When BaPb3O4 [#107] (on the lattice of SrPb3O4) is calculated with HSE, the frequency of the lowest Γ-point optical mode (negative values denote imaginary frequencies) is 56.62 cm⁻¹.
We ran SevenNet-0 (machine-learned potential) on Hf5Ni3 [#123] and found that its frequency of the lowest Γ-point optical mode (negative values denote imaginary frequencies) is 30.06 cm⁻¹.
We ran GAM on Ta3Al5 [#65] and found that its frequency of the lowest Γ-point optical mode (negative values denote imaginary frequencies) is 99.20 cm⁻¹.
When HfTiRu2 [Fm-3m] (+1.2% biaxial strain in the (001) plane) is calculated with SevenNet-0 (machine-learned potential), the frequency of the lowest Γ-point optical mode (negative values denote imaginary frequencies) is 82.75 cm⁻¹.
We ran r²SCAN on Hf2N2S [#71] and found that its frequency of the lowest Γ-point optical mode (negative values denote imaginary frequencies) is 103.8 cm⁻¹, its average lattice thermal conductivity at room temperature is 17.66 W/m-K and its Tr(κ_L)/3 at room temperature with zero isotopic mass variance is 17.86 W/m-K.
We ran r²SCAN on IrPt2Cu [#47] and found that its frequency of the lowest Γ-point optical mode (negative values denote imaginary frequencies) is 97.05 cm⁻¹.
When MgCuAl [#74] (at 15 GPa) is calculated with EAM (force field), the frequency of the lowest Γ-point optical mode (negative values denote imaginary frequencies) is 85.26 cm⁻¹.
When In2GaAs3 [#156] is calculated with GGA-PBEsol, the frequency of the lowest Γ-point optical mode (negative values denote imaginary frequencies) is 38.58 cm⁻¹, the average lattice thermal conductivity at room temperature is 15.29 W/m-K, the 300 K lattice thermal conductivity (LTC) transverse to the c axis is 15.53 W/m-K, the lattice thermal conductivity in the c direction at room temperature is 14.81 W/m-K and the Tr(κ_L)/3 at room temperature with zero isotopic mass variance is 15.36 W/m-K.
When Zr3NiO [Cmcm] (+1.5% biaxial strain in the (010) plane, other dimensions held) is calculated with r²SCAN, the frequency of the lowest Γ-point optical mode (negative values denote imaginary frequencies) is 87.67 cm⁻¹.
When SnMoS4 [Pm] is calculated with r2SCAN+D3(BJ), the frequency of the lowest Γ-point optical mode (negative values denote imaginary frequencies) is 45.64 cm⁻¹.
When Pb4CGe3 [#115] is calculated with GGA-PBEsol (remark: metallic, and in good metals electrons carry most of the heat; the lattice part leaves out scattering by electrons, so may be too high), the frequency of the lowest Γ-point optical mode (negative values denote imaginary frequencies) is 23.33 cm⁻¹, the average lattice thermal conductivity at room temperature is 3.523 W/m-K, the 300 K lattice thermal conductivity (LTC) transverse to the c axis is 3.881 W/m-K, the lattice thermal conductivity in the c direction at room temperature is 2.808 W/m-K and the Tr(κ_L)/3 at room temperature with zero isotopic mass variance is 3.559 W/m-K.
When GaAlSSe2 [#9] (-1.5% biaxial strain in the (001) plane) is calculated with HSE, the frequency of the lowest Γ-point optical mode (negative values denote imaginary frequencies) is 67.13 cm⁻¹.
When MgTiCuZn [#216] (at 15 GPa) is calculated with PET-OMat-S (machine-learned potential), the frequency of the lowest Γ-point optical mode (negative values denote imaginary frequencies) is 158.6 cm⁻¹.
We ran HSE on double perovskite Ca3WO6 (+1.2% biaxial strain in the (100) plane) and found that its frequency of the lowest Γ-point optical mode (negative values denote imaginary frequencies) is 75.52 cm⁻¹.
When La3O4I [#123] (on the lattice of La3O4At) is calculated with GGA-PBEsol, the frequency of the lowest Γ-point optical mode (negative values denote imaginary frequencies) is 33.82 cm⁻¹, the direction-averaged optical dielectric constant is 4.773, the directionally averaged long-wavelength refractive index is 2.185 and the extraordinary minus ordinary refractive index is -0.161.
When HfScZnGa [#119] (on the lattice of HfTiZnGa) is calculated with GGA-PBEsol, the frequency of the lowest Γ-point optical mode (negative values denote imaginary frequencies) is 156.4 cm⁻¹.